Calculated properties

Within optPBE-vdW, a substitutional Au impurity at the Fe site (Au_Fe) (next to 4 Co and 4 Fe) in Fe7Co2 [#164] (1 in 28) is found to have a density of states within about 0.4 eV of the Fermi energy of 0.784 states/eV per atom, a spin polarization P close to the Fermi level of -14.00 %, a total spin moment per cell of 81.09 μB and a maximum local spin moment of 2.605 μB.